LAK on r2SCAN geometries run on In-Ga-Zn oxide (amorphous, 2:1:2 metal atomic ratio), Ga atom (bonded to 4 O; 1.81 Å from the defect) at an O vacancy (charge +2; the missing O was bonded to 1 Ga and 3 Zn; nearest metals Ga at 1.8 Å, Zn at 2.0 Å, Zn at 2.2 Å, Zn at 2.7 Å and In at 3.6 Å) (remark: such values missed their lab check; a learned potential made the glass) finished: quadrupole coupling C_Q of ⁷¹Ga = 17.3 MHz
DFT (r2SCAN) run on Ga2O3 with an amorphous structure, Ga atom (bonded to 5 O; 3.89 Å from the defect) at an O vacancy holding one H (charge +1; as H on metal; the missing O was bonded to 3 Ga; nearest metals Ga at 1.8 Å, Ga at 1.9 Å, Ga at 2.4 Å, Ga at 3.3 Å and Ga at 3.6 Å) (remark: such values missed their lab check; a learned potential made the glass) finished: quadrupole coupling C_Q of ⁷¹Ga = -17.4 MHz, field-gradient asymmetry η = 0.79
HSE06 on r2SCAN geometries run on amorphous In-Ga-Zn oxide (In:Ga:Zn = 1:3:2), Ga atom (neighbours O at 1.81, 1.83 and 1.84 Å; H at 1.68 Å; nearest metal Ga at 2.86 Å; 1.68 Å from the defect) at an O vacancy holding two H (charge +2; as one H on metal and a hydroxyl; the missing O was bonded to 2 Ga and 1 Zn; nearest metals Ga at 1.9 Å, Ga at 2.0 Å, Zn at 2.9 Å, Ga at 3.3 Å and Ga at 3.3 Å) (remark: such values missed their lab check; a learned potential made the glass) finished: quadrupole coupling C_Q of ⁷¹Ga = 14.6 MHz, field-gradient asymmetry η = 0.78
LAK on r2SCAN geometries run on amorphous oxide of Ga and Zn in the atomic ratio 5:1, Ga atom (bonded to 3 O and 1 H; to 4 O without the defect; 1.67 Å from the defect) at an O vacancy holding one H (charge +1; as H on metal; the missing O was bonded to 3 Ga; nearest metals Ga at 1.7 Å, Ga at 1.8 Å, Ga at 2.2 Å, Ga at 3.5 Å and Ga at 3.5 Å) (remark: such values missed their lab check; a learned potential made the glass) finished: quadrupole coupling C_Q of ⁷¹Ga = 27.0 MHz
LAK on r2SCAN geometries run on InGaZnO4 with an amorphous structure, Ga atom (bonded to 4 O; 3.84 Å from the defect) at an O vacancy (charge +2; the missing O was bonded to 2 In, 1 Ga and 1 Zn; nearest metals Ga at 2.1 Å, In at 2.4 Å, Zn at 2.6 Å, In at 2.8 Å and Zn at 3.2 Å) (remark: such values missed their lab check; a learned potential made the glass; includes a lasting rearrangement of the glass) finished: quadrupole coupling C_Q of ⁷¹Ga = 21.7 MHz
LAK on r2SCAN geometries run on In-Ga-Zn oxide (amorphous, 1:2:1 metal atomic ratio), Ga atom (bonded to 4 O; to 5 O without the defect; 2.12 Å from the defect) at an O vacancy (charge +2; the missing O was bonded to 3 Ga; nearest metals Ga at 2.0 Å, Ga at 2.1 Å, Ga at 2.2 Å, Zn at 2.7 Å and Zn at 3.1 Å) (remark: such values missed their lab check; a learned potential made the glass; the sign means little, as η is near 1) finished: quadrupole coupling C_Q of ⁷¹Ga = 18.6 MHz
r2SCAN with semicore states run on In-Ga-Zn oxide (amorphous, 3:1:1 metal atomic ratio), Ga atom (bonded to 4 O at 1.81 to 1.93 Å), sample 3, generated by quenching, no defect introduced (remark: such values missed their lab check; a learned potential made the glass) finished: quadrupole coupling C_Q of ⁷¹Ga = -23.7 MHz
DFT (r2SCAN) run on amorphous oxide of Ga and Zn in the atomic ratio 2:1, Ga atom (bonded to 4 O; 3.40 Å from the defect) (the lower in coupling of 2 such) at an O vacancy holding two H (charge 0; as two H on metals; the missing O was bonded to 3 Ga; nearest metals Ga at 1.9 Å, Ga at 2.0 Å, Ga at 2.4 Å, Ga at 3.3 Å and Ga at 3.4 Å) (remark: such values missed their lab check; a learned potential made the glass; the sign means little, as η is near 1) finished: quadrupole coupling C_Q of ⁷¹Ga = 8.4 MHz, field-gradient asymmetry η = 0.94
HSE06 on r2SCAN geometries run on amorphous oxide of Ga and Zn in the atomic ratio 1:2, Ga atom (bonded to 4 O; 3.40 Å from the defect) at interstitial H (charge +1; as a hydroxyl; nearest metals Zn at 2.3 Å, Zn at 2.4 Å, Ga at 2.5 Å, Zn at 2.5 Å and Zn at 2.6 Å) (remark: such values missed their lab check; a learned potential made the glass) finished: quadrupole coupling C_Q of ⁷¹Ga = 9.4 MHz
r2SCAN with semicore states run on In-Ga-Zn oxide (amorphous, 1:4:1 metal atomic ratio), Ga atom (bonded to 4 O at 1.81 to 1.90 Å), sample 1, generated by quenching, no defect introduced (remark: such values missed their lab check; a learned potential made the glass) finished: quadrupole coupling C_Q of ⁷¹Ga = 16.8 MHz
DFT (r2SCAN) run on amorphous Ga-Zn oxide (Ga:Zn = 1:1), Ga atom (bonded to 4 O; 3.29 Å from the defect) at an O vacancy holding one H (charge -1; as H on metal; the missing O was bonded to 1 Ga and 3 Zn; nearest metals Ga at 1.5 Å, Zn at 1.7 Å, Zn at 1.8 Å, Zn at 2.0 Å and Ga at 3.3 Å) (remark: such values missed their lab check; a learned potential made the glass; metals trap two of the electrons, and in HSE06 such forms are almost never as stable as charge +1) finished: quadrupole coupling C_Q of ⁷¹Ga = -24.8 MHz, field-gradient asymmetry η = 0.33
DFT (r2SCAN) run on amorphous In-Ga oxide (In:Ga = 1:5), Ga atom (bonded to 4 O; 3.92 Å from the defect) at an O vacancy holding one H (charge -1; as H on metal; the missing O was bonded to 3 Ga; nearest metals Ga at 1.6 Å, In at 1.8 Å, Ga at 2.1 Å, Ga at 3.1 Å and Ga at 3.4 Å) (remark: such values missed their lab check; a learned potential made the glass; metals trap two of the electrons, and in HSE06 such forms are almost never as stable as charge +1) finished: quadrupole coupling C_Q of ⁷¹Ga = 9.4 MHz, field-gradient asymmetry η = 0.83